Q: What does r2SCAN+rVV10 give for CsScTe₂ (R-3m)?
A: The bulk modulus is 34 GPa.